DFT results

Cs3Pu2ZrTe6 [C2/m, monoclinic] | r2SCAN+rVV10 | electron density-of-states effective mass: 4.6 mₑ | effective density of states in the conduction band at 300 K: 2.5e+20 cm⁻³ | CB1–CB2 separation within the CBM spin channel: 0.01 eV | hole effective mass: 27 mₑ | mdh*: 12 mₑ | effective DOS Nv (T = 300 K): 9.8e+20 cm⁻³
Ti4Rh15Sn [P4/mmm, tetragonal] | r2SCAN meta-GGA | mean Bader atomic volume of titanium: 8.9 Å³ | mean Bader atomic volume of rhodium: 15.6 Å³ | mean Bader atomic volume of tin: 14.1 Å³
Pa2MgIr2 [P4/mbm, tetragonal] | r2SCAN meta-GGA | density of states at the Fermi energy including spin-orbit interaction: 1.07 per eV per atom
Sc3Zr2Co2 [C2/m, monoclinic] | r2SCAN meta-GGA | cell volume per atom: 19.6 A^3/atom